First-principles data

Compound  Space group  Method  ΔEf [eV per atom]
Os3Be8B6  Cm  r²SCAN  -0.10
ScFe6Be6  Immm  r²SCAN  0.08
LuOs3B2  P6/mmm  r²SCAN  -0.37
RbAlTe2  I-4m2  r²SCAN  -0.92
beta2-Na2ThF6  -  HSE  -3.70
A15 Ti3Ir  -  GGA-PBE  -0.57
FeS2O6F2  P1  r2SCAN+U  -1.69
CsTl2F3  P3_1  r²SCAN  -2.17
Sr2ZnOsO6  I4/m  r²SCAN  -2.15
H6Si2O  P2_1  r2SCAN+D3  -0.46
NaFe3O5  P2_1  GGA-PBE  -1.39
Cl2O·H2O  Imm2  r2SCAN+D4  -0.43
RbMoO2  R-3m  r2SCAN+U  -1.84
PbPtBr6  P4_2/m  r²SCAN  -0.65
Pa2Mo2O11  P-1  r²SCAN  -2.93
CsTi3Sb5  P6/mmm  GGA-PBE  -0.46